DFT results

A platinum interstitial in low quartz (SiO2) (M_tot = 1 μ_B at q = +1, M_tot = 0 μ_B at q = 0) was studied in r2SCAN, where its configuration coordinate displacement ΔQ for the +1/0 transition equals 8.69 amu^½ Å and its largest atomic displacement between the +1 and 0 charge states equals 0.43 Å.
t-ZrO2 (space group P42/nmc) co-doped with 12.5% Gd and 6.25% Si on cation sites plus 3.12% compensating V_O per O site (0 GPa, Zr26Gd4Si2O62 quasirandom supercell, single configuration) was studied in HSE06 (remark: not checked against measurements; the tetragonal cell is distorted, and is tetragonal only on average), where its tr(ε∞)/3 equals 4.50.